Crystal, Case, Theory, Remark, Result
rutile TiO2 with 2 Y for Ti and 1 O vacancy in 8 formula units, "lowest arrangement found, (110) film at -2% biaxial strain, space group P1", r²SCAN+rVV10, not checked against measurements; for one orientation of the dopants, fractional contribution of oxygen to the valence band edge 0.98; relative contribution of Ti orbitals to the CB edge 0.93; relative contribution of O orbitals to the CB edge 0.05
isolated neutral Li–Ni diatomic system, "lowest state identified, atoms colliding head-on, vs. initial relative kinetic energy", scalar-relativistic ωB97M-V, not checked against measurements, classical turning point at 1000 eV 0.2612 Å; classical turning point at 3000 eV 0.1533 Å
"B/P co-doped amorphous silica (3 B and 2 P per 14 Si, Si₂₈B₆P₄O₇₅ supercell)", "reaction P-O + HF → P-F + H-O of one molecule with one P-O bond, at one 1.56 Å bond chosen for a low-energy saddle point, where the P under attack has 4 O neighbours and the leaving O has 1 P and 1 Si, its other bond lying at 147° to this one", r²SCAN+rVV10, this method missed its lab check on reaction energies; the glass is a bond-switching model, "reaction free energy ΔG (T = 25 °C, p = 1 bar for each gas) -0.03 eV; reaction free energy ΔG (T = 400 °C, p = 1 bar for each gas) 0.55 eV; reaction free energy ΔG (T = 900 °C, p = 1 bar for each gas) 1.30 eV"
a-SiO₂ (4.1 Si-CH₃/nm²), "reaction Mo(CO)6 → MoC6O6(CH3)* (in which the surface's Si-C bond parts, with what it took from the surface in brackets), 1.45 nm² supercell, gas pressure 10 Pa", transition-state theory on optB88-vdW//r²SCAN+rVV10, r2SCAN+rVV10 missed its lab check on sticking probabilities; may include the release of crowding strain; one patch of a glass that a learned potential made; the slab may have a lower form; with estimated vibrations, decadic logarithm of the rate coefficient in s⁻¹ for reaction out of the adsorbed state at 250 °C -20.0
4H-carborundum, "Fe interstitial defect (Feᵢ), 4H polytype, charge +1, spin 3/2, about C3v symmetry, nucleus: Si with 4 C at 1.86 to 1.88 Å, 3.93 Å from the atom with the most spin, mean of 3 alike", PBEsol on HSE06 geometries, -, integrated spin magnetization in the atom's Voronoi volume 0.019 electrons
Bi_i in amorphous Ta₂N, "initially placed in the largest voids and relaxed, averaged over sites", RPBE on r²SCAN geometries, the same calculation in r2SCAN missed its lab check; a learned potential made the glass; the glass settled further at some sites; single hops understate the barrier to diffusion, lowest single-hop migration barrier 2.54 eV; E_sol at the TS of the minimum-barrier hop (vs. bulk Bi) 3.70 eV
anatase TiO2 with 1 Y for Ti and 1 Cl for O in 16 formula units, "lowest arrangement found, stress-free, space group Pm, the ideal anatase cell's axes a ≤ b", r²SCAN+rVV10, not checked against measurements; includes local shifts around the defects, polar displacement parallel to a averaged over titanium sites 0.035 Å; avg. Ti polar shift ∥ b 0.000 Å; mean polar displacement Δ_Ti along c 0.003 Å
OH-terminated m-ZrO₂(1̄11) (4.5 bridging OH nm⁻²), "Hf atom (in C12H33HfN4; bonded to 4 N, and to 2 O of the surface) of reacted Hf(NEtMe)4 (turned into C12H33HfN4 (with H from the slab, on O and Zr)), adsorption density 0.75 nm⁻²", r²SCAN on r²SCAN+rVV10 geometries, other products may be lower, "atoms-in-molecules (AIM) charge on Hf in the ground state 2.52 e; Bader charge on Hf in the core-hole state, including the charge of the hole 2.54 e; screening electrons gained by the adsorbate with the core hole (Bader count, which overstates charge transfer) 0.27"
the reaction SiF2I* → SiF2* + I* on Ni-terminated δ-Ni2Si(100) (axes b < a < c), -, harmonic transition-state theory on optB88-vdW//rev-vdW-DF2, the same calculation in rev-vdW-DF2 missed its lab check on barriers, base-10 logarithm of the per-site reverse rate constant in s⁻¹ at 300 °C and unit coverages 9.7
the gas-phase ion-pair formation e⁻ + TaCl4I → TaCl3I⁺ + Cl⁻ + e⁻, -, r²SCAN-D4//ωB97X-D3(BJ), not checked against measurements, 0 K thermochemical threshold energy 7.02 eV
decomposition of MoOCl₂* into MoCl₂* and O* over the Mo/Si-terminated (110) facet of MoSi₂ in its tetragonal phase, -, r²SCAN+rVV10//rev-vdW-DF2, this method puts whole depositions too far uphill, "energy change of the surface reaction, each species adsorbed on its own -0.02 eV"
polar dissociation of an isolated SiF₂Cl₂ molecule to SiF₂Cl⁺ and Cl⁻ by electron impact, -, ωB97M-V//ωB97X-D3(BJ), not checked against measurements, 0 K thermochemical threshold energy 9.85 eV
amorphous In-Ga-Zn oxide (In:Ga:Zn = 1:2:1), "O atom (neighbours Ga at 1.85 Å (which has 4 O), Ga at 1.85 Å (4 O), Ga at 2.04 Å (6 O); 2.68 Å from the defect) at an O vacancy (charge +2; the missing O was bonded to 2 In and 1 Ga; nearest metals In at 2.4 Å, Ga at 2.6 Å, Ga at 2.8 Å, In at 3.0 Å and Ga at 3.2 Å)", r2SCAN, such values missed their lab check; a learned potential made the glass, oxygen-17 quadrupolar coupling C_Q 5.10 MHz; quadrupole asymmetry parameter η 0.78
non-crystalline Si₃N₄ with 4.3 surface NH₂ and 4.3 surface NH per square nanometer, "reaction [C2H3O2]* + Mo(MeCp)(CO)2(NO) → [C2H3O2]Mo(MeCp)(CO)(NO)* + CO (Mo(MeCp)(CO)2(NO) = dicarbonyl(methylcyclopentadienyl)(nitrosyl)molybdenum) at a full inhibitor layer of acetic acid (bound by AcOH + NH2* → C2H3O2* + NH3; 4.3 per nm²), less one molecule per cell,, 1.16 nm² supercell", r²SCAN+rVV10, one patch of a glass that a learned potential made; the slab has a lower form, net Bader charge of the reacting O atom at the TS -1.26 e; net Bader charge of the reacting Mo atom at the TS 1.58 e; net Bader charge of the reacting C atom at the TS 1.01 e
"wurtzite ZnO alloyed with Na and Ga at 16.7% and 16.7% of the cation sites, respectively", "zero pressure, one Zn₃₂Na₈Ga₈O₄₈ SQS", LDA, "not checked against measurements; the gap is narrow, which makes responses unsure", ε⊥(0) relative to c at fixed strain 9.68; static relative permittivity εr along c at constant strain 10.03
reaction Al(MeCp)I* → AlI* + (MeCp)* on Al/Sc-terminated Al3Sc(111), -, harmonic transition-state theory on RPBE//rev-vdW-DF2, an adsorbate has partly split, base-10 logarithm of the forward reaction rate constant in s⁻¹ at 200 °C 8.4; base-10 logarithm of the forward reaction rate constant in s⁻¹ at 300 °C 9.0; base-10 logarithm of the forward reaction rate constant in s⁻¹ at 400 °C 9.5
"4-atom Al cluster on clean Si(100), p(2×2) asymmetric-dimer reconstruction", minimum-energy piled-up or vertical arrangement, r²SCAN+rVV10, -, "r_min(Al-Al) within the cluster 2.57 Å; min. distance to a surface silicon atom 2.45 Å; net Hirshfeld spin moment of the cluster 0.0 μB; E_adh (vs. isolated cluster at its as-adsorbed geometry, positive if bound) 7.91 eV"
gas-phase dissociative ionization e⁻ + HfF3(NMe2) → HfF2(NMe2) + F⁺ + 2 e⁻, -, r²SCAN-D4//ωB97X-D3(BJ), not checked against measurements, 0 K thermochemical threshold energy 24.35 eV
interstitial F in amorphous In-Ga-Zn oxide (In:Ga:Zn = 2:3:1), "Fermi level at the conduction band minimum, against ½F2", HSE06, a learned potential made the glass; not checked against measurements, "σ(E_f) over sites, q = -1 0.31 eV"
gaseous AlCl2(OtBu)⁺, "doublet, cation of: (tert-butoxo)dichloroaluminium", ωB97X-D3(BJ), -, Hirshfeld charge q(Al) 0.65 e; Hirshfeld partial charge on each chlorine atom -0.10 e; Hirshfeld charge q(OtBu) 0.56 e; integrated spin density on the Al atom (Hirshfeld partitioning) 0.02; per-atom Cl Hirshfeld spin population 0.01; tert-butoxo ligand spin population (Hirshfeld analysis) 0.96
polar Pca2₁ Hf₀.₅Zr₀.₅O₂ containing Yb on 12.5% of cation sites together with compensating O-site vacancies on 3.12% of O sites, "unstressed, one Hf₁₄Zr₁₄Yb₄O₆₂ special quasi-random structure, single-domain, long axis labelled 1, positive 3 along the polarization relative to the fluorite parent phase", r²SCAN+rVV10, not checked against measurements; functionals disagree widely, "piezo coefficient d33 -1.2 pm/V; d33,f with in-plane substrate clamping, along c -1.57 pm/V"
hexafluoroacetylacetone (enol) adsorbed on bare monoclinic HfO2(-111), "undissociated, 0.76 molecules/nm²", rev-vdW-DF2//r²SCAN+rVV10, "not checked against measurements; at best metastable, as a reacted form is lower in r2SCAN+rVV10", "electronic adsorption energy ΔE_ads, exothermic negative -1.95 eV"
amorphous InGaZnO4 of low density (5.24 g/cm³), "Zn atom (bonded to 4 O; 2.71 Å from the defect) at an O vacancy holding one H (charge +1; as H on metal; the missing O was bonded to 1 In, 1 Ga and 1 Zn; nearest metals Zn at 1.9 Å, In at 2.2 Å, Zn at 2.7 Å, Ga at 2.9 Å and In at 3.2 Å)", r2SCAN, "not checked against measurements; a learned potential made the glass; without the cell's charged background, about 0.2 eV higher per unit of positive charge; with the core hole its sign may differ", "Zn 1s binding energy shift in the initial-state approximation, relative to the Zn mean in the pristine film 0.28 eV; initial-state Zn 1s core-level shift (CLS) from the same atom's binding energy in the pristine structure 0.23 eV"
oxidation of the Si-Si bond in the SiGe cluster model SiH₂(OH)-Si(SiH₃)(GeH₃)₂ by aqueous H₂O₂, "1 M etchant, +3 explicit H2O, multi-step oxidation", PBE0-D3(BJ)/SMD//B3LYP-D4, this method missed its lab check; the change with temperature is unreliable, "log₁₀(k_TST/s⁻¹) per bond (80 °C, [etchant] = 1 M) 0.0"